Simulation summary

the aqueous conversion of [Hf(C2H5O7P2)(OH)(H2O)3] (pentagonal bipyramidal, singlet, ligand bound by 3 phosphoryl O, protonated at alcohol O and phosphoryl O) to [Hf(C2H6O7P2)(OH)2(H2O)] (octahedral, singlet, ligand bound by 1 alcohol OH and 2 phosphoryl O, protonated at coordinated alcohol O and phosphoryl O ×2), balanced by liquid water; ligand, in any protonation state: 1-hydroxyethane-1,1-diphosphonate
functional: r2SCAN-D4/SMD//B3LYP-D4 with no outer waters
remark: not checked against measurements
standard ΔG at 25 °C: 2.5 kJ/mol

aqueous conversion of [MoO2(C3H5O3)(OH)(H2O)] (octahedral, singlet, ligand bound by 1 alcohol O and 1 carboxyl O, protonated at carboxyl O) to [MoO2(C3H5O3)(OH)] (trigonal bipyramidal, singlet, ligand bound by 1 alcohol O and 1 carboxyl O, protonated at carboxyl O), balanced by liquid water; ligand, in any protonation state: L-lactate
functional: ωB97M-V/SMD//B3LYP-D4 with 12 explicit outer waters and a learned potential's vibrations
remark: not checked against measurements; unsure by about 10 kJ/mol
standard ΔG at 25 °C: 26.0 kJ/mol

aqueous conversion of [Zn(NH3)5]²⁺ (trigonal bipyramidal, singlet) to [Zn(NH3)5(H2O)]²⁺ (octahedral, singlet), reaction balanced with liquid water
functional: LC-ωPBE-D3(BJ)/SMD//B3LYP-D4 with no outer waters
remark: not checked against measurements
standard ΔG at 25 °C: 14.8 kJ/mol

aqueous conversion of [TiF5(H2O)]²⁻ (octahedral, doublet) to [TiF5]²⁻ (trigonal bipyramidal, doublet), reaction balanced with liquid water
functional: LC-ωPBE-D3(BJ)/SMD//B3LYP-D4 with no outer waters
remark: not checked against measurements
standard ΔG at 25 °C: 1.3 kJ/mol

aqueous conversion of [Hf(H3SiO4)2(OH)2(H2O)2] (octahedral, singlet, ligand bound by 2 O, protonated at O ×6) to [Hf(H3SiO4)2(OH)2(H2O)] (trigonal bipyramidal, singlet, ligand bound by 2 O, protonated at O ×6), balanced by liquid water; ligand, in any protonation state: silicate
functional: LC-ωPBE-D3(BJ)/SMD//B3LYP-D4 with no outer waters
remark: not checked against measurements
standard ΔG at 25 °C: 20.5 kJ/mol

aqueous conversion of [ZrCl(OH)4(H2O)]⁻ (distorted octahedral, singlet) to [ZrCl(OH)4]⁻ (trigonal bipyramidal, singlet), reaction balanced with liquid water
functional: ωB97M-V/SMD//B3LYP-D4 with no outer waters
remark: not checked against measurements
standard ΔG at 25 °C: 2.9 kJ/mol

aqueous conversion of [BiCl(OH)(H2O)4]⁺ (pentagonal pyramidal, singlet) to [BiCl(OH)(H2O)2]⁺ (seesaw, singlet), reaction balanced with liquid water
functional: LC-ωPBE-D3(BJ)/SMD//B3LYP-D4 with no outer waters
remark: not checked against measurements
standard ΔG at 25 °C: -12.0 kJ/mol

aqueous conversion of [TaOCl(OH)3(H2O)]⁻ (distorted octahedral, singlet) to [TaCl(OH)5]⁻ (octahedral, singlet), reaction balanced with liquid water
functional: r2SCAN-D4/SMD//B3LYP-D4 with no outer waters
remark: not checked against measurements
standard ΔG at 25 °C: -2.0 kJ/mol

aqueous conversion of [Cu(CN)(H2O)3] (roughly tetrahedral, singlet, ligand bound by 1 C) to [Cu(CN)(H2O)2] (trigonal planar, singlet, ligand bound by 1 C), balanced by liquid water; ligand, in any protonation state: cyanide
functional: LC-ωPBE-D3(BJ)/SMD//B3LYP-D4 with no outer waters
remark: not checked against measurements
standard ΔG at 25 °C: -8.8 kJ/mol

the aqueous conversion of [Ga(C3H6NO2)(H2O)4]²⁺ (octahedral, singlet, ligand bound by 1 amine N and 1 carboxyl O) to [Ga(C3H7NO2)(OH)(H2O)4]²⁺ (octahedral, singlet, ligand bound by 1 carboxyl O, protonated at amine N), balanced by liquid water; ligand, in any protonation state: L-alaninate
functional: LC-ωPBE-D3(BJ)/SMD//B3LYP-D4 with no outer waters
remark: not checked against measurements
standard ΔG at 25 °C: 9.7 kJ/mol

the aqueous conversion of [Zn(C6H5O2)(H2O)4]⁺ (octahedral, singlet, ligand bound by 1 phenolic O and 1 phenolic OH, protonated at coordinated phenolic O) to [Zn(C6H5O2)(H2O)5]⁺ (octahedral, singlet, ligand bound by 1 phenolic O, protonated at phenolic O), balanced by liquid water; ligand, in any protonation state: catecholate
functional: ωB97M-V/SMD//B3LYP-D4 with no outer waters
remark: not checked against measurements
standard ΔG at 25 °C: 13.5 kJ/mol

aqueous conversion of [In(C3H2O4)(OH)(H2O)3] (octahedral, singlet, ligand bound by 2 carboxyl O) to [In(C3H2O4)(OH)(H2O)4] (octahedral, singlet, ligand bound by 1 carboxyl O), balanced by liquid water; ligand, in any protonation state: malonate
functional: PBE0-D3(BJ)/SMD//B3LYP-D4 with no outer waters
remark: not checked against measurements
standard ΔG at 25 °C: 28.2 kJ/mol

aqueous conversion of [Cu(NO3)(H2O)5]⁺ (octahedral, doublet, ligand bound by 1 O) to [Cu(NO3)(H2O)3]⁺ (square pyramidal, doublet, ligand bound by 2 O), balanced by liquid water; ligand, in any protonation state: nitrate
functional: LC-ωPBE-D3(BJ)/SMD//B3LYP-D4 with no outer waters
remark: not checked against measurements
standard ΔG at 25 °C: 1.8 kJ/mol

aqueous conversion of [Hf(C2H3O2)(OH)3(H2O)2] (distorted octahedral, singlet, ligand bound by 1 carboxyl O) to [Hf(C2H3O2)(OH)3(H2O)] (octahedral, singlet, ligand bound by 2 carboxyl O), balanced by liquid water; ligand, in any protonation state: acetate
functional: ωB97M-V/SMD//B3LYP-D4 with no outer waters
remark: not checked against measurements
standard ΔG at 25 °C: 1.5 kJ/mol

the aqueous conversion of [SiO(C2H5O2)(OH)2]⁻ (tetrahedral, singlet, ligand bound by 1 alcohol O, protonated at alcohol O) to [Si(C2H4O2)(OH)3]⁻ (trigonal bipyramidal, singlet, ligand bound by 2 alcohol O), balanced by liquid water; ligand, in any protonation state: ethylene glycol
functional: r2SCAN-D4/SMD//B3LYP-D4 with no outer waters
remark: not checked against measurements
standard ΔG at 25 °C: 2.7 kJ/mol

aqueous conversion of [FeCl3(H2O)3]⁻ (octahedral, quintet) to [FeCl3(H2O)]⁻ (tetrahedral, quintet), reaction balanced with liquid water
functional: ωB97M-V/SMD//B3LYP-D4 with 12 explicit outer waters and a learned potential's vibrations
remark: not checked against measurements; unsure by about 10 kJ/mol
standard ΔG at 25 °C: 23.0 kJ/mol